MACE-MPA-0 (machine-learned potential) run on CdMg5O6 in Cm finished: mean atomic volume = 12.8 Å3/atom
GGA-PBEsol run on GeMgO₃ in C2/m, (001) in-plane biaxial strain of +3%, no out-of-plane cell relaxation finished: average electron effective mass = 0.29 m_0
GGA-PBEsol run on NbO₆Pb₂Sc in Pmm2, biaxially strained by -3% in the (010) plane (remark: doubtful) finished: average electron effective mass = 0.78 m_0
HSE06@PBE run on Br₃Ca₂Cl in Pm, +1.2% uniaxial deformation along [001] finished: computed E_gap = 5.96 eV
AM05 run on Al₅As₂InSb₄ in P3m1 (remark: doubtful: it includes the strain energy of another functional's geometry) finished: ΔE_f = -0.15 eV/atom
PBE+U run on SrPr2CoO5 in I4/mcm finished: ΔE_f = -3.01 eV/atom
r²SCAN+rVV10 run on In4GaAlP6 in Pm, +3% uniaxial strain along [100] finished: computed E_gap = 1.02 eV
r²SCAN run on chalcopyrite AgAlSe₂ finished: lowest zone-centre optic mode frequency (negative when imaginary) = 27.73 cm^-1
GGA-PBEsol run on Fe4C in Pm-3m, on the lattice of Fe4N finished: density of states N(E) averaged over approximately E_F ± 0.2 eV = 1.022 states/eV per atom, spin polarization P close to the Fermi level = -70.58 %, highest spin moment of any atom = 3.004 Bohr magnetons
GGA-PBE run on BiO₃Sc in R3m finished: calculated density = 6.624 g/cc, ⟨d_NN⟩ = 2.067 Å, a = 5.892 Å, unit-cell edge length c = 7.554 Å, minimum distance from Bi to any other atom = 2.175 Å
rVV10 run on HfS₂Se₂Sn in P3m1, -2.25% uniaxial deformation along [11-20] finished: lowest zone-centre optic mode frequency (negative when imaginary) = 18.36 cm^-1
GGA-PBE run on MnP-type PdSi in Pnma, -1.5% biaxial strain in the (001) plane finished: longest center-to-vertex distance in the Pd coordination polyhedron = 2.933 Å, out-of-plane strain normal to (001) = 1.548 %